At the r2SCAN meta-GGA level, I substituting for Te in SnTe2 in Pa-3 (1 in 16) (remark: doubtful: the average over energy may be far from the value at the Fermi level itself, and can even change the other way) shows a density of states within about 0.4 eV of the Fermi level of 0.233 states/eV per atom.
At the r2SCAN+rVV10 level, Pd<sub>Au</sub> in monoclinic Hf<sub>4</sub>Pt<sub>3</sub>Au in Pm (1 in every 4 substituted) shows a density of states within about 0.4 eV of the Fermi level of 0.588 states/eV per atom.